Computed values

formula; space group; case; functional; remark; result
fluorinated monoclinic HfO2(-111) with a surface F density of 18.3 × 10¹⁴ cm⁻²; -; "surface F atom (bonded to 2 Hf; 3.1 Å below the adsorbate-free surface's top heavy atom) beside intact adsorbed AlCl3, adsorbate coverage of 0.76 per nm²"; r²SCAN on r²SCAN+rVV10 geometries; "the surface is metastable, as it has a lower form; a bond of the surface opens"; "ground-state QTAIM charge of F -0.76 e; Bader charge on F in the core-hole state, including the charge of the hole -0.03 e"
clean monoclinic ZrO2(-111) surface; -; "F atom (in F3S; bonded to S) of reacted SF4 (split into F3S (on O and Zr) and F (on Zr)), adsorbate coverage of 0.75 per nm²"; r²SCAN on r²SCAN+rVV10 geometries; other products may be lower; "ground-state QTAIM charge of F -0.66 e; Bader charge on F in the core-hole state, including the charge of the hole 0.04 e; increase in the adsorbate's Bader electron population with the core hole (an overestimate of the charge transfer) 0.37"
alpha-quartz GeO2; No. 152; F incorporated on the O sublattice neighboring F incorporated on the O sublattice (F_O–F_O), charge 0, atom: F with 1 Ge at 1.78 Å, part of the defect; r²SCAN; -; F Bader charge q (ground state) -0.77 e
Y2O3(111) (bixbyite, clean surface); -; "F atom (in F5Mo; bonded to Mo; F-Mo 1.86 Å) of reacted MoF6 (split into F5Mo (on O and Y) and F (on Y)), adsorbate coverage of 0.52 per nm²"; r²SCAN on r²SCAN+rVV10 geometries; "other products may be lower; less sure, as electrons probably drifted into a level that the hole pulls down"; "Bader charge on F in the core-hole state, including the charge of the hole 0.05 e; increase in the adsorbate's Bader electron population with the core hole (an overestimate of the charge transfer) 0.54"